DFT results

amorphous mixed oxide of indium, gallium and zinc in the atomic proportions 2:3:1, Ga atom (neighbours O at 1.96, 1.97, 2.00 and 2.04 Å; H at 1.63 and 1.78 Å; nearest metal Ga at 2.93 Å; 1.63 Å from the defect) at an O vacancy holding two H (charge 0; as two H on metals; the missing O was bonded to 1 In and 2 Ga; nearest metals Ga at 1.8 Å, In at 2.1 Å, Ga at 2.5 Å, Zn at 3.3 Å and Ga at 3.4 Å) by HSE06 ΔSCF on r2SCAN geometries (remark: not checked against measurements; a learned potential made the glass) => Ga 2p core-level binding energy shift relative to the Ga average in the defect-free film -0.60 eV
amorphous mixed oxide of indium, gallium and zinc in the atomic proportions 1:1:4, Ga atom (neighbours O at 1.83, 1.85, 1.86 and 1.87 Å; nearest metal Ga at 2.99 Å), no defects, quench #3 by LAK ΔSCF on r2SCAN geometries (remark: not checked against measurements; a learned potential made the glass) => Ga 2p core-level binding energy shift relative to the Ga average in the defect-free film -0.04 eV
amorphous In-Ga oxide (In:Ga = 1:1), Ga atom (neighbours O at 1.81, 1.84 and 1.92 Å; H at 1.60 Å; nearest metal Ga at 2.93 Å; 1.6 Å from the defect) at an O vacancy holding two H (charge 0; as two H on metals; the missing O was bonded to 1 In and 2 Ga; nearest metals Ga at 1.8 Å, In at 2.1 Å, Ga at 2.9 Å, Ga at 3.0 Å and Ga at 3.3 Å) by r2SCAN ΔSCF (remark: not checked against measurements; a learned potential made the glass; includes a lasting rearrangement of the glass) => Ga 2p core-level binding energy shift relative to the Ga average in the defect-free film -0.30 eV
InGaZnO4 (amorphous, low density, 4.75 g/cm³), Ga atom (neighbours O at 1.82, 1.84 and 1.89 Å; H at 1.64 Å; nearest metal In at 3.16 Å; 1.64 Å from the defect) at an O vacancy holding two H (charge 0; as two H on metals; the missing O was bonded to 2 In and 1 Ga; nearest metals Ga at 1.7 Å, In at 2.0 Å, In at 2.4 Å, Ga at 3.3 Å and Zn at 3.8 Å) by HSE06 ΔSCF on r2SCAN geometries (remark: not checked against measurements; a learned potential made the glass) => Ga 2p core-level binding energy shift relative to the Ga average in the defect-free film 0.30 eV
amorphous mixed oxide of indium, gallium and zinc in the atomic proportions 1:3:6, Ga atom (neighbours O at 1.84, 1.86 and 1.90 Å; H at 1.53 Å; nearest metal Zn at 2.99 Å; 1.53 Å from the defect) at an O vacancy holding two H (charge 0; as two H on metals; the missing O was bonded to 1 In, 1 Ga and 1 Zn; nearest metals Ga at 2.2 Å, Zn at 2.2 Å, In at 2.3 Å, Zn at 3.3 Å and Zn at 3.5 Å) by HSE06 ΔSCF on r2SCAN geometries (remark: not checked against measurements; a learned potential made the glass) => Ga 2p core-level binding energy shift relative to the Ga average in the defect-free film -0.29 eV
amorphous mixed oxide of indium, gallium and zinc in the atomic proportions 2:1:2, Ga atom (neighbours O at 1.78, 1.84, 1.85 and 1.86 Å; nearest metal Zn at 2.81 Å), no defects, quench #4 by LAK ΔSCF on r2SCAN geometries (remark: not checked against measurements; a learned potential made the glass) => Ga 2p core-level binding energy shift relative to the Ga average in the defect-free film -0.25 eV
a-Ga-Zn-O (cation ratio Ga:Zn = 5:1), Ga atom (neighbours O at 1.75, 1.78 and 1.82 Å; nearest metal Ga at 3.01 Å; 2.43 Å from the defect) at an O vacancy (charge +2; the missing O was bonded to 2 Ga and 2 Zn; nearest metals Ga at 2.2 Å, Ga at 2.4 Å, Zn at 2.5 Å, Zn at 2.7 Å and Ga at 3.0 Å) by r2SCAN ΔSCF (remark: not checked against measurements; a learned potential made the glass; includes a lasting rearrangement of the glass; without the cell's charged background, about 0.2 eV higher per unit of positive charge) => Ga 2p core-level binding energy shift relative to the Ga average in the defect-free film 1.16 eV
amorphous Al2O3 on β-Ga2O3(-201), Ga atom (bonded to 1 H at 1.75 Å and 3 O at 1.79 to 1.83 Å; bonded to the added H; 0.5 Å into the β-Ga2O3 from the interface) at an O vacancy with added H (charge +1; 1.0 Å into the β-Ga2O3 from the interface) in a stack by HSE06 ΔSCF (remark: atoms' shifts narrowly missed their lab check; one small model of the interface; the glass has partly ordered) => core-level Ga 2p binding-energy shift (relative to the mean line inside the β-Ga2O3 without the defect) 0.67 eV
a-In-Ga-O (cation ratio In:Ga = 3:1), Ga atom (neighbours O at 1.81, 1.85, 1.86 and 1.86 Å; nearest metal Ga at 3.15 Å; 3.82 Å from the defect) at an O vacancy (charge +2; the missing O was bonded to 3 In and 1 Ga; nearest metals In at 2.4 Å, In at 2.4 Å, In at 2.7 Å, Ga at 3.0 Å and Ga at 3.5 Å) by HSE06 ΔSCF on r2SCAN geometries (remark: not checked against measurements; a learned potential made the glass; includes a lasting rearrangement of the glass; without the cell's charged background, about 0.2 eV higher per unit of positive charge) => Ga 2p core-level binding energy shift relative to the Ga average in the defect-free film -0.64 eV
cubic GaAs, (O_As + Si_As) complex, charge 0, atom: Ga with 1 Si at 2.34 Å and 2 As at 2.41 to 2.42 Å, 2.3 Å from the defect by r2SCAN ΔSCF (remark: such values missed their lab check, which had only other elements; one k-point can split like atoms by about 0.3 eV) => Ga 2p core-level shift relative to the perfect crystal 0.11 eV, initial-state component of the gallium 2p XPS chemical shift, referenced to the defect-free host 0.20 eV, screening contribution to the Ga 2p binding-energy shift with respect to the pristine crystal -0.09 eV
non-crystalline HfO2 layer over a non-crystalline InGaZnO4 underlayer, Ga atom (bonded to 5 O at 1.83 to 2.04 Å; 2.6 Å from the defect's centre; 1.0 Å into the amorphous InGaZnO4 from the interface) at interstitial H (charge +1; 0.5 Å into the amorphous HfO2 from the interface) in a stack by r2SCAN ΔSCF on HSE06 geometries (remark: atoms' shifts narrowly missed their lab check; one small model of the interface) => Ga 2p CLS vs. the same atom with the defect absent 0.64 eV
amorphous mixed oxide of indium, gallium and zinc in the atomic proportions 1:2:1, Ga atom (neighbours O at 1.81, 1.83 and 1.92 Å; H at 1.58 Å; nearest metal Zn at 2.78 Å; 1.58 Å from the defect) at an O vacancy holding two H (charge +2; as one H on metal and a hydroxyl; the missing O was bonded to 1 In, 2 Ga and 1 Zn; nearest metals Ga at 1.7 Å, Ga at 2.2 Å, In at 2.4 Å, Zn at 2.5 Å and Zn at 3.6 Å) by r2SCAN ΔSCF (remark: not checked against measurements; a learned potential made the glass; without the cell's charged background, about 0.2 eV higher per unit of positive charge) => Ga 2p core-level binding energy shift relative to the Ga average in the defect-free film -0.20 eV
a-Ga-Zn-O (cation ratio Ga:Zn = 2:1), Ga atom (with a share of the trapped electrons; neighbours O at 1.88, 1.90 and 1.99 Å; nearest metal Ga at 2.40 Å; 3.27 Å from the defect) at an O vacancy holding one H (charge -1; as H on metal; the missing O was bonded to 3 Ga; nearest metals Ga at 1.9 Å, Ga at 1.9 Å, Ga at 2.3 Å, Zn at 3.2 Å and Ga at 3.3 Å) by HSE06 ΔSCF on r2SCAN geometries (remark: not checked against measurements; a learned potential made the glass; metals trap two of the electrons, and in HSE06 such forms are almost never as stable as charge +1; without the cell's charged background, about 0.2 eV higher per unit of positive charge) => Ga 2p core-level binding energy shift relative to the Ga average in the defect-free film -0.66 eV
alpha-Al2O3, (C_Al + Ga_Al) complex, charge +1, atom: Ga with 6 O at 1.81 to 2.35 Å, part of the defect by HSE06 ΔSCF on r2SCAN geometries (remark: such values missed their lab check, which had only other elements) => ΔEB(Ga 2p) relative to Ga_Al (q = 0) 0.38 eV
amorphous mixed oxide of indium, gallium and zinc in the atomic proportions 2:1:1, Ga atom (neighbours O at 1.82, 1.83, 1.85 and 1.98 Å; nearest metal In at 3.09 Å; 2.33 Å from the defect) at interstitial H (charge +1; as a hydroxyl; nearest metals Ga at 2.3 Å, Zn at 2.5 Å, In at 2.7 Å, Ga at 2.7 Å and Zn at 2.8 Å) by LAK ΔSCF on r2SCAN geometries (remark: not checked against measurements; a learned potential made the glass; without the cell's charged background, about 0.2 eV higher per unit of positive charge) => Ga 2p core-level binding energy shift relative to the Ga average in the defect-free film 0.35 eV
amorphous Ga2O3, Ga atom (with a share of the trapped electrons; neighbours O at 1.96, 1.98, 2.01 and 2.16 Å; nearest metal Ga at 2.49 Å; 2.76 Å from the defect) at interstitial H (charge -1; as a hydroxyl; nearest metals Ga at 2.6 Å, Ga at 2.6 Å, Ga at 2.8 Å, Ga at 2.8 Å and Ga at 2.9 Å) by HSE06 ΔSCF on r2SCAN geometries (remark: not checked against measurements; a learned potential made the glass; metals trap two of the electrons, and in HSE06 such forms are almost never as stable as charge +1; without the cell's charged background, about 0.2 eV higher per unit of positive charge) => Ga 2p core-level binding energy shift relative to the Ga average in the defect-free film -0.46 eV